{"formula": "NaScPb2O6", "sg": "R3, no. 146", "case": "under biaxial strain of +0.5% in the (10-10) plane", "xc": "HSE12s", "theoretical band gap Eg [eV]": 2.06}